Simulation summary

We ran r2SCAN+rVV10 on HfCl4 adsorbed on pristine cubic TaN(100), distorted (1.54 nm² periodic slab model) (remark: the ideal slab's distortion is peculiar to this cell) and found that its shortest distance from the molecule's Hf to the surface's N is 2.07 angstrom, its shortest distance from the molecule's Cl to the surface's Ta is 2.53 angstrom, its percentage elongation of the most stretched Hf-Cl bond of the adsorbate is 9 % and its net Bader charge of the adsorbed molecule is -0.74 e.